First-principles data

| formula | space group | case | theory | one-third of the trace of the high-frequency dielectric tensor | zero-frequency electronic refractive index (directional average) |
|---|---|---|---|---|---|
| CsTlIn2I4 | P2/m | -1% [010] uniaxial strain | DFT-PBEsol | 5.629 | 2.373 |